{"formula": "gaseous MnCp(CO)(OH2)⁻", "case": "quartet, in loosely held pieces, anion of: aqua(carbonyl)(cyclopentadienyl)manganese", "xc": "ωB97X-D3(BJ)", "net Hirshfeld charge on the Mn atom [e]": 0.06, "Hirshfeld spin population ρ_spin(Mn)": 3.52}